Simulation summary

| Crystal | Space group | System | Functional | Remark | Result | measured |
|---|---|---|---|---|---|---|
| Sr2Nb2O7 | Cmc21 | - | DFT-PBEsol | - | lowest Γ-point phonon frequency excluding acoustic modes (imaginary reported as negative) 51.30 cm-1; one-third of the trace of the high-frequency dielectric tensor 4.828; zero-frequency electronic refractive index (directional average) 2.197 | refractive index = 2.16 (at 589 nm, middle principal value) |
| MgCdHg2S4 | Pm | - | DFT-PBEsol | - | reciprocal of the direction-averaged inverse hole effective mass 0.272 mₑ; VRH shear modulus G 16.38 GPa; isotropic Young's modulus in the Voigt–Reuss–Hill (VRH) scheme 44.99 GPa; highest zone-center phonon frequency of the computed cell 336.4 cm-1; ΔH_mix relative to MgHgS₂ (Pmc21) and CdHgS₂ (Pmc21) 1.581 meV atom⁻¹; Poisson's ratio (Voigt–Reuss–Hill average) 0.373 | - |
| Sc₄PS₃ | Pm3̄m, #221 | - | DFT-r2SCAN | - | heat of formation -2.05 eV atom⁻¹ | - |
| Al₄InBSb₆ | P3m1, #156 | - | LDA+SOC | doubtful: it includes the strain energy of another functional's geometry | heat of formation 0.08 eV atom⁻¹ | - |
| CsBrF₂ | C2/m, #12 | - | PET-MAD-S 1.6 (machine-learned potential) | - | highest zone-center phonon frequency of the computed cell 475.2 cm-1 | - |
| Al₄Au₄Zr₃Hf | Imm2, #44 | - | DFT-r2SCAN | - | density 10.04 g/cm³; lattice constant a 4.346 Å; b lattice parameter 13.63 Å; c lattice constant 7.522 Å; average nearest-neighbor distance around Zr (CN = 14) 3.096 Å; average nearest-neighbor distance around Hf (CN = 14) 3.075 Å | - |
| SiGe₃ | I4̄2d, #122 | - | DFT-HSE06 | - | average volume per atom 22.1 Å3/atom | - |
| ZnNaCs₂F₆ | Fm3̄m, #225 | under 16 GPa pressure | vdW-DF-C09 | - | lowest Γ-point phonon frequency excluding acoustic modes (imaginary reported as negative) 95.89 cm-1 | - |
| copper germanide (Cu₃Ge) | Pm3̄m, #221 | - | rSCAN | - | electronic density of states near the Fermi level (within about 0.2 eV) 0.301 states/eV per atom; mean Fermi velocity ⟨vF⟩ 10.26 10⁵ m/s | - |
| RhRu₂ | P6₃/mmc, #194 | - | optB88-vdW | - | calculated band gap Eg 0.00 eV | - |
| rocksalt magnesium selenide | Fm3̄m, #225 | uniaxial [111] strain of -2.25% | DFT-PBEsol | - | ΔE vs. the undeformed cell 3.464 meV atom⁻¹; tension-positive uniaxial stress -2.388 GPa | - |
| AlMg₂NaS₄ | I4̄2m, #121 | - | DFT-PBEsol | - | zero-frequency electronic refractive index (directional average) 2.031; linear birefringence (e-ray index minus o-ray index) 0.019 | - |
| sodium lutetium sulfide (NaLuS₂) | R3̄m, #166 | (0001) biaxial strain, ε∥ = +3%, ε⊥ = 0 | DFT-PBEsol | - | εs 15.0 | - |
| Ra₂Rb₂O₃ | C2/m, #12 | - | DFT (LDA) | - | average volume per atom 25.0 Å3/atom | - |
| Zn₃HgS₄ | Cm, #8 | under 1 GPa pressure | DFT-r2SCAN | - | lowest Γ-point phonon frequency excluding acoustic modes (imaginary reported as negative) 29.14 cm-1 | - |
| InCuTi | P6₃mc, #186 | constrained to the HfCuIn lattice | DFT-r2SCAN | - | electronic density of states near the Fermi level (within about 0.2 eV) 0.394 states/eV per atom | - |